BaCdZnSb2 in Pnma; HSE06+D3; formation energy from the elements -0.6 eV per atom
SnTa2O6 in Cm; r²SCAN; formation energy from the elements -2.7 eV per atom
Li$_5$Si$_3$B$_{12}$ in I$\bar{4}$m2; r²SCAN; formation energy from the elements -0.2 eV per atom
mercury cadmium telluride HgCdTe$_2$ in P3m1; r²SCAN; formation energy from the elements -0.4 eV per atom
Ca$_3$SiO$_4$Br$_2$ in P$\bar{1}$; r2SCAN+rVV10; formation energy from the elements -3.0 eV per atom
HfGe$_2$N$_4$ in P4$_1$22; HSE; formation energy from the elements -0.4 eV per atom
indium tin antimonide In$_5$Sn$_{24}$Sb$_5$ in F$\bar{4}$3m; r²SCAN; formation energy from the elements 0.0 eV per atom
mercury tungsten molybdenum selenide Hg$_3$W$_4$Mo$_2$Se$_{12}$ in C2/m; r2SCAN+rVV10; formation energy from the elements -0.6 eV per atom